First-principles data

LAK + Boltzmann transport with a constant mean free path gives Pt2Li [Fd-3m, no. 227] (r2SCAN structure) (remark: not checked against measurements) a transverse orbital magnetoresistance Δρ/ρ (averaged over three axes, with field times mean free path at 100 T nm) of 1.4 %, a transverse orbital magnetoresistance Δρ/ρ (averaged over three axes, with field times mean free path at 1000 T nm) of 37 %, a longitudinal orbital magnetoresistance Δρ/ρ (averaged over three axes, with field times mean free path at 100 T nm) of 0.67 % and a longitudinal orbital magnetoresistance Δρ/ρ (averaged over three axes, with field times mean free path at 1000 T nm) of 14 %.
HSE06 + Boltzmann transport with a constant mean free path gives Rh6Ti2B [Fm-3m, no. 225] (r2SCAN structure) (remark: not checked against measurements) a transverse orbital magnetoresistance Δρ/ρ (averaged over three axes, with field times mean free path at 100 T nm) of 1.1 %, a transverse orbital magnetoresistance Δρ/ρ (averaged over three axes, with field times mean free path at 1000 T nm) of 39 %, a longitudinal orbital magnetoresistance Δρ/ρ (averaged over three axes, with field times mean free path at 100 T nm) of 0.20 % and a longitudinal orbital magnetoresistance Δρ/ρ (averaged over three axes, with field times mean free path at 1000 T nm) of 4.0 %.
HSE06 + Boltzmann transport with a constant mean free path gives Rh5Y [P6/mmm, no. 191] (r2SCAN structure) (remark: not checked against measurements) a transverse orbital magnetoresistance Δρ/ρ (averaged over three axes, with field times mean free path at 100 T nm) of 3.5 %, a transverse orbital magnetoresistance Δρ/ρ (averaged over three axes, with field times mean free path at 1000 T nm) of 60 %, a longitudinal orbital magnetoresistance Δρ/ρ (averaged over three axes, with field times mean free path at 100 T nm) of 1.5 % and a longitudinal orbital magnetoresistance Δρ/ρ (averaged over three axes, with field times mean free path at 1000 T nm) of 20 %.
r2SCAN + Boltzmann transport with a constant mean free path gives NiAs-type scandium monotelluride (r2SCAN structure) (remark: not checked against measurements; without dispersion, so weakly bound layers or chains may lie too far apart) a transverse orbital magnetoresistance Δρ/ρ (averaged over three axes, with field times mean free path at 100 T nm) of 0.69 %, a transverse orbital magnetoresistance Δρ/ρ (averaged over three axes, with field times mean free path at 1000 T nm) of 23 %, a longitudinal orbital magnetoresistance Δρ/ρ (averaged over three axes, with field times mean free path at 100 T nm) of 0.30 % and a longitudinal orbital magnetoresistance Δρ/ρ (averaged over three axes, with field times mean free path at 1000 T nm) of 11 %.